Computed values

PBEsol on rescaled r2SCAN geometries predicts that brittle cleavage along a (10$\bar{1}$0) sheet of B solutes occupying N lattice sites in TaN (tantalum nitride) [#187] (WC-type structure, 2.95 B per nm² or 1 per 4 primitive surface cells, neutral cell, cleaved between planes 1.70 Å apart, N-terminated on one side and Ta-terminated on the other) (remark: not checked against measurements; may be of another magnetic state; the guest affects this cut only indirectly) has a change in rigid work of separation per B atom relative to the pure crystal of -1.36 eV, a maximum traction under rigid separation (estimated at the r2SCAN peak-traction opening) of 53.1 GPa and an estimated change in peak cohesive stress (σ$_{max}$ − σ$_{max}$,pure)/σ$_{max}$,pure at the r2SCAN peak-traction opening of -15.6 %.
DFT (PBEsol) gives a 2-atom zinc nucleus on the clean RuO$_{2}$(110) surface (non-reacted adsorption configuration) (remark: the same calculation in r2SCAN+rVV10 missed its lab check; the slab's magnetism may be an artefact) an E(heaped or upright) − E(flat-lying) of 1.99 eV.
transition-state theory on PBEsol with r2SCAN+rVV10's prefactor predicts that an adsorbed S monomer on ML 1T-ZrS$_{2}$ (remark: the same calculation in r2SCAN+rVV10 missed its lab check on barriers) has a hopping rate per path in the easiest direction at 25 °C of 47000 s⁻¹, a hopping rate per path in the easiest direction at 100 °C of 2.2e+06 s⁻¹, a hopping rate per path in the easiest direction at 250 °C of 1.8e+08 s⁻¹ and a hopping rate per path in the easiest direction at 400 °C of 2.1e+09 s⁻¹.
DFT (PBEsol) gives the Sr$_{5}$Zr$_{4}$O$_{13}$ member of the Ruddlesden-Popper homologous series (strain-fixed, single-domain Cmc2_1 at 0 K, stress-free, a ≤ b in the ideal Ruddlesden-Popper setting) (remark: not checked against measurements; the cell is polar, so this may be a frozen ferroelectric's response) a static relative permittivity ε$_{r}$ (lowest principal value) of 24.7, an intermediate principal static dielectric constant of 31.6 and a largest principal zero-frequency dielectric constant of 36.3.
r2SCAN+rVV10 predicts that an isolated Fe adatom on siloxane-terminated α-quartz SiO$_{2}$(0001) (remark: this method missed its lab check on metal adatoms) has an adatom adsorption energy, E$_{ads}$ = E(slab+atom) − E(slab) − E(atom) of -0.277 eV.
HSE06 ΔSCF on r2SCAN+rVV10 geometries gives an N atom (bonded to H and 2 C; donating an H bond to O) of intact adsorbed pyrrole on hydroxyl-covered monoclinic ZrO$_{2}$($\bar{1}$11) with a bridging OH density of 4.5 × 10¹⁴ cm⁻² (0.75 nm⁻² coverage) (remark: not checked against measurements) a core-level N 1s binding-energy shift (relative to N bonded to H and 2 C in gaseous pyrrole) of -1.35 eV.
r2SCAN meta-GGA gives layered hexagonal (held flat) AlN with O on 6.25% of the anion sites and compensating vacancies on 2.08% of the cation sites (clamped to the wurtzite phase's (0001) plane at -3% biaxial strain, Al47N45O3 cell) (remark: not checked against measurements) an a lattice parameter of 3.014 Å and a cell length c of 4.610 Å.
HSE06 on r2SCAN geometries predicts that an O atom (bonded to 1 In and 2 Ga at 1.84 to 2.22 Å) in amorphous In-Ga mixed oxide with a molar In-to-Ga ratio of 1:2 (defect-free, melt-quenched sample 6) (remark: such values missed their lab check; a learned potential made the glass) has a C_Q(¹⁷O) of 4.89 MHz.
PBEsol on r2SCAN geometries predicts that interstitial H (1.8 Å into the orthorhombic Hf0.5Zr0.5O2 from the electrode's outer plane that the polarization points away from; nearest its centre are H at 0.0 Å, Ti at 1.8 Å and Hf at 2.0 Å) in a stack of orthorhombic Hf$_{0.5}$Zr$_{0.5}$O$_{2}$ capacitor with TiN(111) electrodes (remark: atoms' shifts narrowly missed their lab check; one small model of the interface; the stack's own moments are left out) has a defect-induced initial-state Ti 2p core-level shift for one atom 1.8 Å from the defect center of 0.03 eV, a defect-induced initial-state Hf 4f core-level shift for one atom 2.0 Å from the defect center of -0.15 eV, a defect-induced initial-state O 1s core-level shift for one atom 2.2 Å from the defect center of -0.03 eV, a defect-induced initial-state Hf 4f core-level shift for one atom 2.2 Å from the defect center of -0.05 eV, a defect-induced initial-state O 1s core-level shift for one atom 2.5 Å from the defect center of -0.05 eV and a defect-induced initial-state O 1s core-level shift for one atom 2.6 Å from the defect center of -0.16 eV.
r2SCAN meta-GGA gives an In atom (bonded to 4 O; 3.42 Å from the defect) at interstitial H (charge -1; as H on metal; nearest metals Zn at 1.7 Å, Zn at 1.8 Å, In at 3.0 Å, Ga at 3.0 Å and In at 3.2 Å) in amorphous 2:1:2 indium-gallium-zinc oxide (remark: such values missed their lab check, which had only other elements; a learned potential made the glass; usually not the lowest form at this charge) a C_Q(¹¹⁵In) of -294 MHz and a quadrupolar asymmetry parameter η$_{Q}$ of 0.70.
HSE06 on r2SCAN geometries gives an In atom (bonded to 6 O at 2.03 to 2.54 Å) in amorphous In-Ga oxide (In:Ga = 2:1) (defect-free, quenched sample 7) (remark: such values missed their lab check, which had only other elements; a learned potential made the glass) a C_Q(¹¹⁵In) of -369 MHz.
r2SCAN meta-GGA gives Zn at the Σ7 (0001) twist GB in hcp Ru (substituted for Ru where the boundary is most open, one solute atom per 1.33 nm² of grain boundary) (remark: this method missed its lab check) an impurity segregation energy with respect to the substitutional position in bulk Ru (negative = attractive) of -0.66 eV.
PBE0-D3(BJ)//ωB97X-D3(BJ) predicts that the gas-phase dissociation Ru(NH2)(hfac)(CO)2 → Ru(NH2)(CO)2 + hfac (hfac: hexafluoroacetylacetonato) (remark: not checked against measurements) has a bond dissociation energy (BDE) at 0 K of 3.54 eV.
HSE06 on r2SCAN+rVV10 geometries gives AlN in the flat-layer P6_3/mmc-type hexagonal structure (planarity imposed), 8.33% of cation sites occupied by Y (film constrained in plane to the (0001) net of the wurtzite phase, equibiaxial strain +2%, alloy modeled by one Al$_{44}$Y$_{4}$N$_{48}$ SQS) (remark: not checked against measurements) a film energy relative to the wurtzite-type film of 266.0 meV per formula unit.
HSE06 hybrid DFT predicts that a •N≡Ga3 dangling bond with an added F, near the interface of SiO$_{2}$ on polar-face Al$_{0.25}$Ga$_{0.75}$N (depth 1.1 Å in the Al$_{0.25}$Ga$_{0.75}$N, N-polar (000$\bar{1}$) face against SiO$_{2}$, interface 2) (remark: one site in one model; shallow levels aren't counted; a lower structure may be missing; the passivant doesn't stay bonded at the defect; the defect moves or rebonds away from this site; a nearby site is lower; a lower state of another sort isn't counted) has a charge state with minimum formation energy at the Al$_{0.25}$Ga$_{0.75}$N VBM of 0.00 e and a favored charge state under n-type-limit conditions, E$_{F}$ = E$_{C}$ of Al$_{0.25}$Ga$_{0.75}$N of -2 e.
DD-PBE0 on HSE06 geometries predicts that a complex of lithium at the gallium position and sulfur at the oxygen position in beta-gallium oxide (charge +1, spin 1/2, on the Ga site with 4 O at a mean 1.84 Å and the O site with 3 Ga at a mean 1.91 Å, about C1 symmetry, nucleus: Ga with 4 O at 1.81 to 1.94 Å, 2.94 Å from the atom with the most spin) (remark: this charge is never the stable one) has an e²qQ/h for ⁶⁹Ga of 47.1 MHz and a Voronoi atomic spin population ρ of 0.003 electrons.